With r2SCAN meta-GGA, we obtain for Mg3CdF8 (space group Immm) an average distance from Cd to its 6 nearest neighbors of 2.195 Å. With r2SCAN meta-GGA, we obtain for Cd2V2O7 (space group C2/m, monoclinic) an average distance from Cd to its 6 nearest neighbors of 2.309 Å. With r2SCAN meta-GGA, we obtain for Zn2CdC3N6 (space group C2/m, monoclinic) an average distance from Cd to its 6 nearest neighbors of 2.351 Å and an average distance from Zn to its 6 nearest neighbors of 2.187 Å.